Within PBEsol, IrCuAl2 (Cmme, no. 67) is found to have an average volume per atom of 13.2 Å3/atom.

Within PBEsol, BaCu3In (I4mm) (on the lattice of BaAg3In) (remark: without LO-TO splitting) is found to have a top zone-centre optical mode of 131 cm-1.

YRuIr (Imma, no. 74) (biaxially strained by +3% in the (001) plane, cell otherwise fixed) was studied in PBEsol, where its density of states within about 0.2 eV of the Fermi energy equals 1.034 states/eV per atom, its E_strain equals 39.50 meV per atom and its mean in-plane stress σ∥ (positive = tensile) equals 11.26 GPa.

BaPbSSe (R3m, no. 160) was studied in r2SCAN, where its harmonic mean of the directional hole effective masses equals 0.434 mₑ.

Within optB88-vdW, PtPbPO6 (P312, no. 149) is found to have an average volume per atom of 12.6 Å3/atom.

Within PBEsol, Co6Zn3Si2Ge (Cmmm, no. 65) (+2% (001) biaxial strain) is found to have a minimum optical phonon frequency ω_min at the Γ point (imaginary modes negative) of 116.8 cm-1.

SrCaMg4P2As2 (Cm, no. 8) was studied in HSE06, where its theoretical bandgap equals 2.04 eV.

Nb3WMo4 (P4/mmm, no. 123) was studied in PET-MAD-S 1.6 (machine-learned potential), where its average volume per atom equals 16.6 Å3/atom.

Ba2CrSbO6 (Fm-3m, no. 225) (+1.5% (111) biaxial strain) was studied in PBEsol, where its max. atomic spin moment ms equals 2.506 μB, its E_strain equals 5.946 meV per atom and its mean in-plane stress σ∥ (positive = tensile) equals 4.802 GPa.

Within r2SCAN, Ba3SrN4Br2 (P1) (on the lattice of Ba3SrN4I2) is found to have a mean distance to the closest neighbouring atom of 2.217 angstrom and a mean bond length between the Br site and its 6 nearest neighbours of 3.546 angstrom.

Sr2CaSbCl3 (P4/mmm, no. 123) was studied in r2SCAN, where its enthalpy of formation equals -2.20 eV atom⁻¹.

Ti3BC3 (P4/mmm, no. 123) was studied in r2SCAN, where its 300 K lattice-scattering resistivity in the basal plane equals 25.08 μΩ cm, its phonon-limited resistivity along the c axis at room temperature equals 57.76 μΩ cm, its dimensionless electron–phonon coupling λel-ph equals 0.564 and its electronic MFP λe (T = 300 K) equals 6.939 nm.

AgAuSnO2 (C2/c, no. 15) was studied in BEEF-vdW, where its average volume per atom equals 18.3 Å3/atom.

MnFe3 (Pm-3m, no. 221) was studied in revTPSS, where its magnetic moment per atom equals 2.72 μB per atom.

Within PBEsol, BeAu2SnS4 (I-4) is found to have an enthalpy of formation of -0.32 eV atom⁻¹.

Within HSE06+D3, MoCl6 (P-31m, no. 162) (P = 1 GPa) is found to have a relative volume change of -9.620 %.

Au2ZnSiS2Te2 (C2) was studied in HSE06, where its theoretical direct band gap equals 1.841 eV.

ZrCuIn (F-43m, no. 216) was studied in GAM, where its single-crystal elastic constant C44 equals 47.46 GPa, its Poisson's ratio (Hill) equals 0.240, its polycrystalline longitudinal elastic wave velocity vl equals 4.593 km s⁻¹, its polycrystalline shear wave velocity equals 2.686 km s⁻¹ and its θD from elastic constants equals 321.2 K.

Cu2Pt3 (P-3m1, no. 164) was studied in r2SCAN, where its density of states within about 0.2 eV of the Fermi energy equals 1.296 states/eV per atom.

InGa3Te3S (P3m1, no. 156) was studied in HSE06+D3, where its theoretical direct band gap equals 1.308 eV.

LuRuSn (P4/nmm) was studied in PBEsol+SOC, where its density of states within about 0.2 eV of the Fermi energy equals 0.631 states/eV per atom.

Cs2VI3F (Immm) (+1% uniaxial strain along [010]) was studied in PBEsol (remark: without LO-TO splitting), where its top zone-centre optical mode equals 294 cm-1.

Sc2RuMg (P4/mmm, no. 123) (P = 1.5 GPa) was studied in PBEsol (remark: without LO-TO splitting), where its top zone-centre optical mode equals 289 cm-1.

Within r2SCAN+D3(BJ), Mo3SnS7Se (P3m1, no. 156) is found to have a minimum optical phonon frequency ω_min at the Γ point (imaginary modes negative) of 17.51 cm-1.

ScRbO2 (R-3m, no. 166) was studied in HSE06, where its photon energy at which the absorption coefficient reaches 10 μm⁻¹ equals 5.837 eV, its reflectivity at 589 nm equals 9.223 %, its index of refraction n for 589 nm light equals 1.872, its imaginary refractive index (589 nm) equals 0.000, its index of refraction n for 193 nm light equals 2.369 and its imaginary refractive index (193 nm) equals 0.290.

Within PBEsol, CdCl3 (C2) (remark: doubtful) is found to have an average volume per atom of 32.0 Å3/atom.

Within HSE06, TlMgAlCl6 (P312, no. 149) is found to have a conduction-band effective mass of 1.08 mₑ.

Within r2SCAN, Cd5HgSe3Te3 (P3m1, no. 156) (remark: without LO-TO splitting) is found to have a top zone-centre optical mode of 191 cm-1.

Within r2SCAN, Au3NbSe2Te2 (Cmm2, no. 35) (remark: doubtful: two programs disagree under PBEsol) is found to have an average volume per atom of 29.3 Å3/atom.

Zn2SCl2 (P-3m1) was studied in HSE06+D3, where its average volume per atom equals 19.4 Å3/atom.

Rb2CsKAg4S4 (C2/m, no. 12) was studied in PET-OMat-S (machine-learned potential), where its minimum optical phonon frequency ω_min at the Γ point (imaginary modes negative) equals 41.12 cm-1.

Within SevenNet-0+D3(BJ) (machine-learned potential), YInSiGeO7 (P1, no. 1) is found to have a polycrystalline shear wave velocity of 3.114 km s⁻¹ and a θD from elastic constants of 440.9 K.